At the r2SCAN with HSE06 band edges level, V_H in H5PdRb3 in P4/mbm, no. 127 (Wyckoff 2b, (x, y, z) = (0, 0, 0.5)) (remark: further charges may be stable) shows an emission width at 300 K (hole capture at charge 0) of 0.48 eV. According to r2SCAN with HSE06 band edges, N_O in delafossite CuO2Sc in R-3m, no. 166 (remark: further charges may be stable) has an emission width at 300 K (electron capture at charge 0) of 0.45 eV. According to r2SCAN with HSE06 band edges, La on Ca's site in CaCrO4 in I41/amd (remark: further charges may be stable; Its formation energy is below zero at every Fermi level, so either the crystal takes up this defect in bulk, or a competing phase that would limit it isn't listed) has an emission width at 300 K (hole capture at charge 0) of 0.62 eV. At the r2SCAN with HSE06 band edges level, V_Li in AsInLi4O6 in C2, no. 5 (Wyckoff position 2a (0, 0.29, 0)) (remark: further charges may be stable) shows an emission width at 300 K (electron capture at charge 0) of 0.80 eV. At the r2SCAN with HSE06 band edges level, Al_Zn in cation-ordered wurtzite N4WZn3 (Wyckoff 4b, (x, y, z) = (0.25, 0.33, 0.5)) (remark: further charges may be stable) shows an emission width at 300 K (hole capture at charge 0) of 0.47 eV. At the r2SCAN with HSE06 band edges level, V_O in low-temperature La2O6W (Wyckoff position 4a (0.17, 0.3, 0.25)) (remark: further charges may be stable) shows an emission width at 300 K (hole capture at charge +1) of 0.73 eV. At the r2SCAN with HSE06 band edges level, Ta_La in orthorhombic LaO4Ta (remark: The perfect crystal gains by a distortion that a defect or a carrier set off in another calculation, so it is probably unstable at 0 K, and these numbers are for the undistorted form) shows an emission width at 300 K (hole capture at charge +1) of 0.63 eV. At the HSE06 level, Mo_La in hexagonal La2O3 shows an emission width at 300 K (electron capture at charge +3) of 0.74 eV. According to r2SCAN+rVV10 with HSE06 band edges, S vacancy in CsCuS4 in P212121 (site 4a at 0.18 0.9 0.1) (remark: further charges may be stable) has an emission width at 300 K (hole capture at charge -1) of 0.45 eV. According to r2SCAN+rVV10 with HSE06 band edges, interstitial Li in MoO3-II in P21/m (remark: further charges may be stable) has an emission width at 300 K (hole capture at charge 0) of 0.57 eV. According to r2SCAN with HSE06 band edges, V_Be in BeSe4Zn3 in I-42m, no. 121 has an emission width at 300 K (electron capture at charge -1) of 0.32 eV. According to r2SCAN with HSE06 band edges, Ca on Sc's site in CaSc2O4 in Cmcm (remark: further charges may be stable) has an emission width at 300 K (electron capture at charge 0) of 0.63 eV. According to HSE06, Zn on Al's site in ZnAl2O4 spinel in Fd-3m (remark: further charges may be stable) has an emission width at 300 K (electron capture at charge 0) of 0.61 eV. At the r2SCAN with HSE06 band edges level, N_O in GaLiO8W2 in P2/c, no. 13 (4g site at (0.39, 0.12, 0.91)) (remark: further charges may be stable) shows an emission width at 300 K (electron capture at charge 0) of 0.69 eV. At the r2SCAN with HSE06 band edges level, V_O in Ca2O7Sb2 in Imma, no. 74 (8h site at (0, 0.09, 0.27)) (remark: further charges may be stable) shows an emission width at 300 K (hole capture at charge 0) of 0.70 eV. According to r2SCAN with HSE06 band edges, V_O in hexagonal Al2O4Sr in P63, no. 173 (Wyckoff site 6c, atomic coordinates 0.09, 0.37, 0.51) (remark: further charges may be stable) has an emission width at 300 K (hole capture at charge 0) of 0.80 eV. According to r2SCAN with HSE06 band edges, Li_Sr in monoclinic CaO6Sr2W has an emission width at 300 K (electron capture at charge 0) of 0.75 eV. At the r2SCAN+rVV10 with HSE06 band edges level, Na vacancy in Na14Mg2Te9 in P-3 (site 2c at 0 0 0.25) (remark: further charges may be stable) shows an emission width at 300 K (electron capture at charge 0) of 0.39 eV. According to r2SCAN+rVV10 with HSE06 band edges, N on Se's site in Cs2CdSn3Se8 in P212121 (site 4a at 0.02 0.11 0.74) (remark: further charges may be stable) has an emission width at 300 K (electron capture at charge 0) of 0.39 eV. At the r2SCAN+rVV10 with HSE06 band edges level, Bi_i in bismuthinite (Bi2S3) shows an emission width at 300 K (hole capture at charge +1) of 0.29 eV. At the r2SCAN with HSE06 band edges level, Ho_Mg in Mg2O4Si in Cmc21, no. 36 (Wyckoff position 4a (0, 0.11, 0)) shows an emission width at 300 K (hole capture at charge -1) of 0.87 eV. At the r2SCAN+rVV10 with HSE06 band edges level, Si_Al in AlAuTe2 in Ibam, no. 72 shows an emission width at 300 K (hole capture at charge 0) of 0.27 eV. At the r2SCAN with HSE06 band edges level, F_O in Ba2O6SrTe in R-3, no. 148 shows an emission width at 300 K (hole capture at charge -1) of 0.75 eV. At the r2SCAN with HSE06 band edges level, F on O's site in NaPO3 in P-1 (site 2i at 0.13 0.73 0.51) shows an emission width at 300 K (hole capture at charge -1) of 0.95 eV.